## CH3C(O)2CHC(CH3)O adsorbed on Mo(111)
rev-vdW-DF2 results
remark: this method missed its lab check
formation energy referenced to gas-phase CH<sub>4</sub>, H<sub>2</sub>O and H<sub>2</sub>: 1.68 eV

## CH<sub>3</sub>CH<sub>2</sub>CH<sub>2</sub> on the (10-15) surface of ruthenium
r2SCAN+rVV10//rev-vdW-DF2 results
remark: the same calculation in rev-vdW-DF2 missed its lab check
E<sub>form</sub> using CH<sub>4</sub> gas and H<sub>2</sub> gas as references: 0.96 eV